Computed values

According to DFT (r2SCAN), FeRu [P4/mmm] has a resistivity times mean free path along worst axis of 33.6 ×10⁻¹⁶ Ω m².
According to DFT (r2SCAN), IrLa3Ni [C2/m] has a resistivity times mean free path along worst axis of 29.6 ×10⁻¹⁶ Ω m².